First-principles data

Within PBE, beta-quartz germanium(IV) oxide is found to have an E_form of -1.50 eV atom⁻¹. Measurements on GeO2 (phase not stated) find a formation enthalpy of -580 kJ/mol, or -2.004 eV/atom (298 K).
Within PBE, fluorite-type strontium difluoride (remark: doubtful: it includes the strain energy of another functional's geometry) is found to have an E_form of -3.93 eV atom⁻¹. As measured, it has a formation enthalpy of -288.89 kcal/mol.
OsCuO3 [No. 167] was studied in WC (remark: doubtful: it includes the strain energy of another functional's geometry), where its E_form equals -0.77 eV atom⁻¹.
Within SevenNet-0 (machine-learned potential), BiCa4SbO [No. 63] is found to have an E_form of -1.59 eV atom⁻¹.
TiZrSrBaO6 [No. 216] was studied in r2SCAN, where its E_form equals -3.50 eV atom⁻¹.
Ni2V2ScN5 [No. 65] was studied in PBE (remark: doubtful: it includes the strain energy of another functional's geometry), where its E_form equals -0.11 eV atom⁻¹.
SnZrHfGeO8 [No. 6] was studied in PW91 (remark: doubtful: it includes the strain energy of another functional's geometry), where its E_form equals -2.53 eV atom⁻¹.
Co6ZrSi6 [No. 191] was studied in r²SCAN+rVV10 (remark: doubtful: it includes the strain energy of another functional's geometry), where its E_form equals -0.50 eV atom⁻¹.
rock-salt ScN [Fm-3m] was studied in PET-MAD-S 1.6 (machine-learned potential), where its E_form equals -2.23 eV atom⁻¹. As measured, ScN (Fm-3m) has a formation enthalpy of -75 kcal/mol (298 K).
TiSiC2 [P63mc] was studied in PET-OMat-S+D3(BJ) (machine-learned potential), where its E_form equals -0.10 eV atom⁻¹.
FeCo [No. 221] was studied in PBEsol, where its E_form equals -0.03 eV atom⁻¹.
VHfSe4 [No. 10] was studied in PBE+D3(BJ), where its E_form equals -0.96 eV atom⁻¹.
Within SevenNet-0 (machine-learned potential), RuTiTaHfO8 [No. 2] is found to have an E_form of -2.62 eV atom⁻¹.
HfSeTe [No. 156] was studied in LDA, where its E_form equals -1.07 eV atom⁻¹.
Within PBE, Ag2BaS2 [No. 164] is found to have an E_form of -0.88 eV atom⁻¹.
Within MACE-MPA-0 (machine-learned potential), NbTaLi2O6 [No. 146] is found to have an E_form of -2.73 eV atom⁻¹.
A 2D sheet of LaCI [No. 12] (1L) was studied in PBE+D3(BJ), where its E_form equals -1.06 eV atom⁻¹.
Sr3P4 [No. 43] was studied in PBEsol, where its E_form equals -1.00 eV atom⁻¹.
Al2BiScO6 [No. 146] was studied in WC, where its E_form equals -2.75 eV atom⁻¹.
CaAl4O7 (monocalcium dialuminate) [No. 15] was studied in MACE-MPA-0+D3(BJ) (machine-learned potential), where its E_form equals -3.26 eV atom⁻¹. Experimentally, it has a formation enthalpy of -950.7 kcal/mol (298 K).
A sheet of Sn2S3Se [Cm] (1 layer) was studied in PBEsol+D3(BJ) (remark: doubtful: it includes the strain energy of another functional's geometry), where its E_form equals -0.41 eV atom⁻¹.
Within LDA, SnGeSi10 [No. 8] is found to have an E_form of 0.04 eV atom⁻¹.
Ge5C3 [No. 215] was studied in PBE, where its E_form equals 0.63 eV atom⁻¹.
Within SevenNet-l3i5 (machine-learned potential), LuNi2B2C [I4/mmm] is found to have an E_form of -0.55 eV atom⁻¹.